Calculated properties

DFT (PBEsol) gives a Na-on-Ca substitution (site 3 of 3) in breyite (CaSiO3) (sublattice concentration 1/6) an energy of substitution of 5.08 eV.
hybrid DFT (HSE06) predicts that a Cl-on-C substitution (next to 3 Mo and 3 Zr) in Zr2Mo2C3 (zirconium molybdenum carbide) [P-1] (sublattice concentration 1/15) has an energy of substitution of 2.81 eV.
DFT (r2SCAN) gives a Zr-on-Ti substitution in L21 AlCu2Ti (sublattice concentration 1/8) an energy of substitution of -0.10 eV.
BEEF-vdW predicts that a Pb-on-Ga substitution in GaKPo2 [I4/mcm] (sublattice concentration 1/8) (remark: doubtful: it includes the strain energy of another functional's geometry) has an energy of substitution of 0.45 eV.
hybrid DFT (HSE06) gives Os substituting for Ru in Ta2RuNiSn2 [I-42d] (1 in 4) (remark: doubtful: it includes the strain energy of another functional's geometry) an energy of substitution of 0.28 eV.
BLYP gives Pt substituting for Ni in SrVNiAs2 [I-4m2] (1 in 5) (remark: doubtful: it includes the strain energy of another functional's geometry) an energy of substitution of -0.19 eV.
r2SCAN+rVV10 predicts that a Li-on-Co substitution in Co2AlSi2 (cobalt aluminum silicide) [P-3m1] (sublattice concentration 1/12) has an energy of substitution of 1.35 eV.
r2SCAN+D3(BJ)+SOC gives an In-on-Hg substitution (site 1 of 3) in Hg3Cd3S5Se [P1] (sublattice concentration 1/9) (remark: doubtful: it includes the strain energy of another functional's geometry) an energy of substitution of -0.63 eV.
SevenNet-0 (machine-learned potential) gives a W-on-Mo substitution in intermetallic TaMoFe4 [F-43m] (sublattice concentration 1/4) an energy of substitution of 0.07 eV.
HSE06+D3(BJ) predicts that a Br-on-S substitution (site 3 of 6) in Sn2S3Te [P3m1] (sublattice concentration 1/18) has an energy of substitution of 0.32 eV.
PBEsol+D3(BJ) gives Ba substituting for Sr (site 3 of 3) in SrSiO3 [P-1] (1 in 6) (remark: doubtful: it includes the strain energy of another functional's geometry) an energy of substitution of 0.04 eV.
hybrid DFT (HSE06) predicts that a P-on-N substitution in HfLaNO2 [I212121] (sublattice concentration 1/6) has an energy of substitution of 2.38 eV.
MACE-MPA-0 (machine-learned potential) predicts that a Pb-on-Si substitution (site 1 of 4) in Si2CGe [Pmc21] (sublattice concentration 1/16) (remark: doubtful: it relaxed to a cell whose proportions differ from the given one's by over 8%) has an energy of substitution of 1.44 eV.
PET-MAD-S 1.6 (machine-learned potential) predicts that a Cs-on-Fr substitution in FrScSe2 (francium scandium selenide) [P63/mmc] (sublattice concentration 1/8) has an energy of substitution of -0.50 eV.
PET-OMat-S (machine-learned potential) predicts that Ta substituting for Sc (15-fold site) in Sc2Ni12P7 [P-6] (1 in 4) has an energy of substitution of 2.08 eV.
r2SCAN+rVV10 predicts that a S-on-Se substitution (site 2 of 2) in NaCrSe2 (sodium chromium selenide) [R3m] (sublattice concentration 1/14) (remark: doubtful: it includes the strain energy of another functional's geometry) has an energy of substitution of -0.38 eV.
MACE-MPA-0 (machine-learned potential) predicts that a Fe-on-Al substitution (next to 9 Al and 3 Mn) in intermetallic Mn5Al8 [R3m] (sublattice concentration 1/16) has an energy of substitution of -1.24 eV.
DFT (PBEsol) predicts that a Pb-on-Na substitution (next to 3 F and 3 O) in Na2BSO4F3 [P-1] (sublattice concentration 1/8) has an energy of substitution of 4.48 eV.
MS-B86bl gives an Ir-on-Si substitution in beta-Si3N4 [P63/m] (sublattice concentration 1/18) an energy of substitution of 7.91 eV.
DFT (PBEsol) gives a W-on-vanadium substitution in B2 RuV (sublattice concentration 1/16) an energy of substitution of 1.04 eV.
DFT (LDA) predicts that a Sn-on-Ga substitution in Cu2GaAlO4 (copper gallium aluminum oxide) [P-3m1] (sublattice concentration 1/4) (remark: doubtful: it includes the strain energy of another functional's geometry) has an energy of substitution of 2.91 eV.
optB88-vdW predicts that a Mg-on-Li substitution in CdLiPSe4 [I-4] (sublattice concentration 1/5) (remark: doubtful: it includes the strain energy of another functional's geometry) has an energy of substitution of 0.66 eV.
DFT (r2SCAN) predicts that Sb substituting for Ge in FeAlGe [I4mm] (1 in 9) has an energy of substitution of 1.17 eV.
optB88-vdW gives Br substituting for Te (site 3 of 3) in Au2GaTe3 [Cc] (1 in 18) (remark: doubtful: it includes the strain energy of another functional's geometry) an energy of substitution of -0.72 eV.